DFT results

Within PBEsol ΔSCF on r²SCAN geometries, a Hf atom (bonded to 5 O at 1.99 to 2.19 Å and 1 F at 2.02 Å; bonded to the added F; 3.6 Å into the monoclinic HfO2(010) from the electrode's outer plane) at interstitial F (2.6 Å into the monoclinic HfO2(010) from the electrode's outer plane) in a stack of TiN(001)/m-HfO2(010)/TiN(001) stack with 3.7 extra O atoms per nm² (remark: atoms' shifts narrowly missed their lab check; one small model of the interface; includes a wider rearrangement of the stack; the oxide's binding energies are probably too high) is found to have an EB^F(Hf 4f, solid) − EB^V(Hf 4f, HfF4 gas) of -8.82 eV.